Computed values

| Formula | System | Functional | Remark | Result |
|---|---|---|---|---|
| amorphous ternary oxide containing gallium and zinc in a mole ratio of 1 to 2 | Ga atom (neighbours O at 1.81, 1.84 and 1.94 Å; H at 1.58 Å; nearest metal Ga at 2.85 Å; 1.58 Å from the defect) at an O vacancy holding one H (charge -1; as H on metal; the missing O was bonded to 2 Ga and 1 Zn; nearest metals Zn at 1.8 Å, Ga at 1.9 Å, Ga at 2.1 Å, Zn at 2.7 Å and Ga at 3.4 Å) | HSE06 ΔSCF on r2SCAN geometries | not checked against measurements; a learned potential made the glass; metals trap two of the electrons, and in HSE06 such forms are almost never as stable as charge +1; without the cell's charged background, about 0.2 eV higher per unit of positive charge | gallium 2p core-level binding energy minus its mean value in the film without defects -0.21 eV |
| α-cristobalite SiO2(101) with 2.4 OSiMe3 and 2.4 OH per nm² | C atom (in a molecule with no bond to the surface; bonded to 3 H and C; 0.5 Å below the adsorbate-free surface's top heavy atom) of intact adsorbed Hf(MeCp)2Me(OMe), coverage 0.61 per nm² | HSE06 ΔSCF on r2SCAN+rVV10 geometries | its lab check passed, but had no case like this; one of several forms of this termination | C 1s core-level binding energy (CLBE, from the surface's pre-adsorption vacuum level, aligned to one measured peak) 289.12 eV |